| compound | symmetry | theory | calculated band gap [eV] |
|---|---|---|---|
| orthorhombic perovskite rubidium niobate | - | DD-r²SCANH with spin-orbit coupling | 4.52 |
| Li2ZnSnTe4 | I-4 | r²SCAN+rVV10 | 1.35 |
| Ti2AgGdO6 | Pmn21 | HSE06 hybrid DFT | 2.98 |
| AgB3O5 | Pna21 | HSE06 hybrid DFT | 4.63 |